Calculated properties

Calculations on Sn migration by the interstitial mechanism in Al2O3 (R-3c) (corundum, charge +4) with r2SCAN (remark: 1 of the search's elastic bands or relaxations gave no result, which could hide a lower path; In r2SCAN a form with the displaced host atom further from the guest, or the host further rearranged, lies up to 0.4 eV below the lowest compact form) yield a 3D migration energy barrier E_m of 3.87 eV.
With CCSD(T) embedded in RPA+, we obtain for interstitial bromine diffusion in hexagonal BN (1- charge state) (remark: this method missed its lab check) an E_mig (within the (0 0 1) plane) of 0.18 eV.